crystal; space group; case; functional; remark; result
tetragonal SrTiO3(001) with TiO2 termination, initially bare, after exchange of 5.0 O/nm², each for 2 Br; -; reaction O(surface) + 2 HBr(g) → 2 Br(surface) + H2O(g), surface unit cell of 1.21 nm²; RPBE//r²SCAN+rVV10; "not checked against measurements; a rebuilt layer, which a real surface needn't reach"; "cumulative average reaction energy up to this coverage, starting from zero -0.84 eV; mean energy change of the reaction on going from 2.5 nm⁻² to this coverage -0.29 eV"
OsAl; Pm-3m; suspended (111)-oriented film, 1.12 nm in thickness,, 13 atomic layers, Al-terminated on both sides, T = 300 K, transport along [10-1]; PBEsol on rescaled r²SCAN geometries; not checked against measurements; "ballistic-limit G/W (chemical potential shift Δμ = -0.2 eV) 12.2 G₀/nm; ballistic-limit G/W (chemical potential shift Δμ = -0.1 eV) 12.3 G₀/nm; ballistic-limit G/W (chemical potential shift Δμ = +0.1 eV) 10.4 G₀/nm; ballistic-limit G/W (chemical potential shift Δμ = +0.2 eV) 10.3 G₀/nm"
vacant O site near the interface of the Hf0.5Zr0.5O2/SiO2 stack on the (001) face of Si; -; 0.1 Å into the amorphous SiO2 from interface 2, the first interface of SiO2 with Hf0.5Zr0.5O2, at a site bonded to 1 Hf + 1 Si + 1 Zr; DFT-HSE06; one site in one model; "total spin moment in charge state +1 1 μ_B; shortest distance between neighboring atoms across the vacancy, Si-Hf, charge state +1 3.64 Å; peak single-atom spin from Hirshfeld population analysis, on Zr, in the +1 charge state 0.45 μ_B"
alpha-quartz SiO2; -; nearest-neighbor C_O–K_i pair, net magnetization 1 μB (q = +2), 2 μB (q = +1), metastable geometry for q = +1; DFT-r2SCAN; "it has rearranged away from the named sites; this method missed its lab check"; "ε(1+/2+) − E_v 0.80 eV; E_c − ε(1+/2+) 5.81 eV"
diamond cubic Si; Fd-3m; Cl_i, charge 0, spin 1/2, about C2 symmetry, nucleus: Si with 4 Si at 2.35 to 2.36 Å, 4.46 Å from the atom with the most spin, mean of 2 alike; r²SCAN on HSE06 geometries; "the cell is far too small for this state; sensitive to the k-mesh; rough, as it's sensitive to the k-mesh; the isotropic part lacks core polarization"; "isotropic hyperfine constant a(²⁹Si) -14.2 MHz; ²⁹Si anisotropic HFCC A_aniso (A∥ = A_iso + 2A_aniso) -0.39 MHz"
first transition state for hydrolysis of the Si-O bond of the SiO2 cluster model Si(OH)3-OSi(OH)2F in aqueous solution; -; "3 further explicit waters, in pure water, associative path; at this point: Si-O forms"; B3LYP-D4/C-PCM; -; "r(Si–O_leaving) 1.640 Å; imaginary frequency (absolute value) 123 cm^-1; forming Si–O bond distance 2.220 Å; entering group–reaction centre–leaving group angle 81 °"
amorphous multicomponent oxide with In, Ga and Zn cations in a mole ratio of 3:1:1; -; "In atom (bonded to 6 O; 3.51 Å from the defect) at an O vacancy holding one H (charge -1; as H on metal; the missing O was bonded to 2 In, 1 Ga and 1 Zn; nearest metals Zn at 2.0 Å, Ga at 2.1 Å, In at 2.3 Å, In at 2.5 Å and In at 3.2 Å)"; DFT-r2SCAN; "not checked against measurements; a learned potential made the glass; it may ionize in a larger cell; metals trap two of the electrons, and in HSE06 such forms are almost never as stable as charge +1; without the cell's charged background, about 0.2 eV higher per unit of positive charge; with the core hole its sign may differ"; "initial-state In 1s binding energy relative to the average for indium in the defect-free film -0.25 eV; In 1s binding energy shift in the initial-state approximation, relative to the same atom without the defect -0.09 eV"
thermal ALD of Rh on Rh(111) from [RhCl(PF3)2]2, then HCOOH; -; doses: 10 Pa for 2 s then 100 Pa for 10 s, with 5 s purges; a mean-field microkinetic model on optB88-vdW//rev-vdW-DF2 (worse than guessing on published processes); "this model missed its lab check; self-limited growth, with solid Rh2P favoured; not yet steady"; net Rh atom uptake per ALD cycle at 300 °C 3.7 atoms/nm²
4H-SiC slab with a bare (11-20) face; -; "surface Si atom (bonded to 3 C, and to S of the adsorbate; 0.1 Å above the adsorbate-free surface's top heavy atom) beside reacted H2S (split into SH (on Si) and H (on C)), surface coverage 0.93 nm⁻²"; PBEsol ΔSCF on r²SCAN+rVV10 geometries; "its lab check passed, but had no case like this; other products may be lower"; "binding energy E_b of the silicon 2p3/2 level with respect to the vacuum level of the surface without adsorbates (calibrated to one measured line) 105.54 eV; Si 2p3/2 core-level shift with respect to the substrate line -0.03 eV"
β-Si3N4(10-10) with 4.5 NH2 and 4.5 NH per nm²; -; band of the symmetric N-H stretch of hydrogen-bonded NH2 bonded to Si (one mode per cell) at the reacting site after the step N-H* + SiMe3(NMe2) → N-SiMe3* + HNMe2, 1.3 nm² cell; r²SCAN+rVV10; "not checked against measurements; the product may have lower forms"; I_IR per cell (E ⊥ surface) 4.0 km/mol
SiH3N(CH3)2* → SiH2N(CH3)2* + H* step on Ni/Si-terminated NiSi(111) carrying 1.9 preadsorbed acetylacetonate (acac) ligands per nm²; -; 1.54 nm² cell, acac: acetylacetonate; harmonic transition-state theory on optB88-vdW//rev-vdW-DF2; "the same calculation in rev-vdW-DF2 missed its lab check on clean surfaces' barriers; an adsorbed state may be short-lived; the saddle has no imaginary mode on a rigid slab; may be too fast, as any rise to the separated fragments isn't counted"; "log10 of the forward rate coefficient in s⁻¹ at 200 °C 8.8; log10 of the forward rate coefficient in s⁻¹ at 300 °C 9.4; log10 of the forward rate coefficient in s⁻¹ at 400 °C 9.8"
zinc blende Al0.75Sc0.25N with Mg on 4.17% of the cation sites and Zr on 4.17% of the cation sites; -; stress-free, one quasi-random Al32Sc12Zr2Mg2N48 cell; DFT-PBEsol; not checked against measurements; a-axis lattice constant 4.532 Å
monoclinic HfO2; -; Cr_Hf, charge state -1, 3 unpaired electrons; DFT-r2SCAN; -; "minimum chromium–oxygen separation r_min 1.92 Å; bond-stretching force constant k between Cr and its nearest O neighbor 7.6 eV/Å²; interatomic distance r_Cr–O (2nd nearest O) 1.95 Å; Cr–O stretching force constant for the 2nd nearest O atom 6.7 eV/Å²; distance between Cr and its 3rd closest O neighbor 2.03 Å; Cr–O stretching force constant for the 3rd nearest O atom 2.3 eV/Å²"
non-crystalline ZrO2 layer over a non-crystalline Al2O3 underlayer; -; "Zr atom (bonded to 6 O at 2.03 to 2.31 Å; 2.5 Å from the defect's centre; 4.1 Å into the amorphous ZrO2 from the interface) at an O vacancy (charge +1; spin moment 1 μB; 5.6 Å into the amorphous ZrO2 from the interface) in a stack"; HSE06 ΔSCF; "atoms' shifts narrowly missed their lab check; one small model of the interface; the mean of any spin-split line; includes a wider rearrangement of the stack"; Zr 3d binding energy shift relative to the average inside the defect-free amorphous ZrO2 -1.08 eV
gas-phase protolysis Cu(iPr-amd) + HN(CH3)2 → Cu(N(CH3)2) + HiPr-amd; -; HiPr-amd: N,N'-diisopropylacetamidine, iPr-amd: N,N'-diisopropylacetamidinate; ωB97M-V//ωB97X-D3(BJ); this method missed its lab check on transition metals' reaction enthalpies; "enthalpy change of the reaction at 298 K 80.2 kJ/mol; Gibbs free energy of reaction at 100 °C and 1 bar 73.9 kJ/mol; Gibbs free energy of reaction at 200 °C and 1 bar 71.7 kJ/mol; Gibbs free energy of reaction at 300 °C and 1 bar 69.5 kJ/mol; Gibbs free energy of reaction at 400 °C and 1 bar 67.1 kJ/mol"
C_O-H complex near the a-HfO2/a-InGaZn4O7 interface; -; distance from interface 1 into the amorphous InGaZn4O7: 3.7 Å; DFT-HSE06; "one site in one model; the passivant doesn't stay bonded at the defect"; total spin moment in charge state +5 0.00 μ_B